* gas-phase reaction CoF2 + SiH4 → CoHF + SiH3F: PBE0-D3(BJ) transition-state imaginary wavenumber (magnitude) 267 cm-1, Si-H distance of the breaking bond at the TS 1.749 Å, Co-F distance of the breaking bond at the TS 1.948 Å, d(Co-H) of the forming bond in the transition state 1.662 Å, d(F-Si) of the forming bond in the transition state 1.816 Å
* gas-phase reaction Ti(OiPr)4 + H2O → Ti(OH)(OiPr)3 + iPrOH: PBE0-D3(BJ) transition-state imaginary wavenumber (magnitude) 798 cm-1, O-H distance of the breaking bond at the TS 1.268 Å, Ti-O distance of the breaking bond at the TS 2.052 Å, d(O-H) of the forming bond in the transition state 1.140 Å, d(Ti-O) of the forming bond in the transition state 2.089 Å
* gas-phase reaction Nb(OEt)5 + NH3 → Nb(NH2)(OEt)4 + EtOH: PBE0-D3(BJ) transition-state imaginary wavenumber (magnitude) 884 cm-1, N-H distance of the breaking bond at the TS 1.339 Å, Nb-O distance of the breaking bond at the TS 2.279 Å, d(O-H) of the forming bond in the transition state 1.158 Å, d(Nb-N) of the forming bond in the transition state 2.200 Å
* gas-phase reaction Ga(hfac)3 + H2O → Ga(OH)(hfac)2 + Hhfac, hfac: hexafluoroacetylacetonato: PBE0-D3(BJ) transition-state imaginary wavenumber (magnitude) 636 cm-1, O-H distance of the breaking bond at the TS 1.210 Å, Ga-O distance of the breaking bond at the TS 2.407 Å, d(O-H) of the forming bond in the transition state 1.195 Å, d(Ga-O) of the forming bond in the transition state 1.902 Å
* gas-phase reaction TaI5 + NH3 → TaI4(NH2) + HI: ωB97M-V transition-state imaginary wavenumber (magnitude) 784 cm-1, N-H distance of the breaking bond at the TS 1.555 Å, Ta-I distance of the breaking bond at the TS 3.463 Å, d(I-H) of the forming bond in the transition state 1.754 Å, d(Ta-N) of the forming bond in the transition state 2.055 Å
* gas-phase reaction SiH3Cl + HF → SiH3F + HCl: PBE0-D3(BJ) transition-state imaginary wavenumber (magnitude) 409 cm-1, F-H distance of the breaking bond at the TS 1.051 Å, Si-Cl distance of the breaking bond at the TS 2.422 Å, d(Cl-H) of the forming bond in the transition state 1.657 Å, d(Si-F) of the forming bond in the transition state 1.930 Å
* the gas-phase reaction InH2(OEt) → InH2(OH) + C2H4: PBE0-D3(BJ) transition-state imaginary wavenumber (magnitude) 1371 cm-1, C-H distance of the breaking bond at the TS 1.600 Å, O-C distance of the breaking bond at the TS 1.641 Å, d(O-H) of the forming bond in the transition state 1.119 Å
* the gas-phase reaction InH3 + HF → InH2F + H2: PBE0-D3(BJ) transition-state imaginary wavenumber (magnitude) 996 cm-1, F-H distance of the breaking bond at the TS 1.201 Å, In-H distance of the breaking bond at the TS 1.982 Å, interatomic distance of the forming hydrogen-hydrogen bond in the transition structure 1.003 Å, d(In-F) of the forming bond in the transition state 2.207 Å
* gas-phase reaction ZrCp2(OiPr)2 → ZrCp2H(OiPr) + Me2CO: PBE0-D3(BJ) transition-state imaginary wavenumber (magnitude) 216 cm-1, C-H distance of the breaking bond at the TS 1.836 Å, Zr-O distance of the breaking bond at the TS 2.762 Å, d(Zr-H) of the forming bond in the transition state 1.897 Å
* gas-phase reaction Mn(MeCp)(CO)3 + NH3 → Mn(NH2)(CO)3 + MeCpH: PBE0-D3(BJ) transition-state imaginary wavenumber (magnitude) 426 cm-1, N-H distance of the breaking bond at the TS 1.642 Å, Mn-C distance of the breaking bond at the TS 3.187 Å, d(C-H) of the forming bond in the transition state 1.181 Å, d(Mn-N) of the forming bond in the transition state 1.977 Å
* gas-phase reaction Zr(MeCp)2Me(OMe) + H2O → Zr(MeCp)2Me(OH) + MeOH: PBE0-D3(BJ) transition-state imaginary wavenumber (magnitude) 586 cm-1, O-H distance of the breaking bond at the TS 1.224 Å, Zr-O distance of the breaking bond at the TS 2.223 Å, d(O-H) of the forming bond in the transition state 1.157 Å, d(Zr-O) of the forming bond in the transition state 2.305 Å
* the gas-phase reaction Ta(NEtMe)5 → Ta(NHMe)(NEtMe)4 + C2H4: PBE0-D3(BJ) transition-state imaginary wavenumber (magnitude) 721 cm-1, C-H distance of the breaking bond at the TS 1.718 Å, N-C distance of the breaking bond at the TS 1.546 Å, d(N-H) of the forming bond in the transition state 1.131 Å
* gas-phase reaction SbH3 + H2O → SbH2(OH) + H2: PBE0-D3(BJ) transition-state imaginary wavenumber (magnitude) 1357 cm-1, O-H distance of the breaking bond at the TS 1.166 Å, Sb-H distance of the breaking bond at the TS 2.132 Å, interatomic distance of the forming hydrogen-hydrogen bond in the transition structure 1.080 Å, d(Sb-O) of the forming bond in the transition state 2.181 Å
* gas-phase reaction SnCl3(O2CH) → SnHCl3 + CO2: PBE0-D3(BJ) transition-state imaginary wavenumber (magnitude) 543 cm-1, C-H distance of the breaking bond at the TS 1.409 Å, Sn-O distance of the breaking bond at the TS 2.255 Å, d(Sn-H) of the forming bond in the transition state 1.910 Å
* gas-phase reaction SiH3N(C(CH3)(NCH3))(CH3) → SiHN(C(CH3)(NCH3))(CH3) + H2: PBE0-D3(BJ) TS imaginary mode frequency (absolute value) 1222 cm-1, shortest Si-H distance in the transition state (breaking bond) 1.526 Å, longest Si-H distance in the transition state (breaking bond) 1.764 Å, r‡(H–H), forming bond 1.187 Å
* gas-phase reaction Bi(OEt)3 → BiH(OEt)2 + MeCHO: PBE0-D3(BJ) transition-state imaginary wavenumber (magnitude) 505 cm-1, C-H distance of the breaking bond at the TS 1.458 Å, Bi-O distance of the breaking bond at the TS 2.507 Å, d(Bi-H) of the forming bond in the transition state 1.964 Å
* gas-phase reaction TeH(SMe) → Te + MeSH: PBE0-D3(BJ) transition-state imaginary wavenumber (magnitude) 902 cm-1, Te-H distance of the breaking bond at the TS 1.834 Å, Te-S distance of the breaking bond at the TS 2.498 Å, d(S-H) of the forming bond in the transition state 1.624 Å
* gas-phase reaction Si(NHMe)4 → SiH(NHMe)3 + HN=CH2: PBE0-D3(BJ) transition-state imaginary wavenumber (magnitude) 604 cm-1, C-H distance of the breaking bond at the TS 1.980 Å, Si-N distance of the breaking bond at the TS 1.931 Å, d(Si-H) of the forming bond in the transition state 1.676 Å
* gas-phase reaction Rh(MeCp)(cod) + NH3 → Rh(NH2)(cod) + MeCpH, cod: 1,5-cyclooctadiene: PBE0-D3(BJ) transition-state imaginary wavenumber (magnitude) 374 cm-1, N-H distance of the breaking bond at the TS 1.634 Å, Rh-C distance of the breaking bond at the TS 3.285 Å, d(C-H) of the forming bond in the transition state 1.189 Å, d(Rh-N) of the forming bond in the transition state 2.038 Å
* the gas-phase reaction InH2(SiMe3) → InH + SiHMe3: PBE0-D3(BJ) transition-state imaginary wavenumber (magnitude) 440 cm-1, In-H distance of the breaking bond at the TS 1.952 Å, In-Si distance of the breaking bond at the TS 2.575 Å, d(Si-H) of the forming bond in the transition state 1.978 Å
* the gas-phase reaction PH2Cl → PH + HCl: ωB97M-V transition-state imaginary wavenumber (magnitude) 626 cm-1, P-H distance of the breaking bond at the TS 2.248 Å, P-Cl distance of the breaking bond at the TS 2.422 Å, d(Cl-H) of the forming bond in the transition state 1.307 Å
* gas-phase reaction CH2NH → HCN + H2: PBE0-D3(BJ) TS imaginary mode frequency (absolute value) 2325 cm-1, length of the breaking N-H bond in the transition state 1.417 Å, length of the breaking C-H bond in the transition state 1.481 Å, r‡(H–H), forming bond 1.081 Å
* gas-phase reaction InEt2(hmds) + H2O → InEt2(OH) + SiMe3(NHSiMe3), hmds: bis(trimethylsilyl)amido: PBE0-D3(BJ) transition-state imaginary wavenumber (magnitude) 1053 cm-1, O-H distance of the breaking bond at the TS 1.207 Å, In-N distance of the breaking bond at the TS 2.284 Å, d(N-H) of the forming bond in the transition state 1.315 Å, d(In-O) of the forming bond in the transition state 2.226 Å
* the gas-phase reaction GeCl3(NiPr2) → GeCl3(NHiPr) + propene: PBE0-D3(BJ) transition-state imaginary wavenumber (magnitude) 1651 cm-1, C-H distance of the breaking bond at the TS 1.285 Å, N-C distance of the breaking bond at the TS 2.244 Å, d(N-H) of the forming bond in the transition state 1.476 Å